Computed values

Within r2SCAN meta-GGA, Mn2Ga (No. 62) is found to have a shear modulus of 53.3 GPa, an elastic modulus (E) of 130 GPa, a Poisson's ratio ν of 0.22, a ρ_calc of 6.90 g/cc, a bulk modulus (K) of 76.2 GPa and an AU of 1.1.

La2CoGe2 (No. 12) was studied in r2SCAN meta-GGA, where its shear modulus equals 41.0 GPa, its elastic modulus (E) equals 102 GPa, its Poisson's ratio ν equals 0.25, its ρ_calc equals 6.75 g/cc, its bulk modulus (K) equals 65.8 GPa and its AU equals 0.35.